Computed values

At the r2SCAN+rVV10 level, 2D In2Se3 (monolayer, structure type α-In2Se3) (+2% isotropic in-plane strain, all dipoles reversed in unison, cell fixed along the path) (remark: not checked against measurements) shows a switching barrier of 60.64 meV per 5-atom cell.
At the DFT (PBEsol) level, an α-In2Se3-type monolayer of Ga2S3 (at -1% biaxial strain, uniform polarization reversal at fixed lattice) (remark: not checked against measurements) shows a switching barrier of 117.88 meV per 5-atom cell.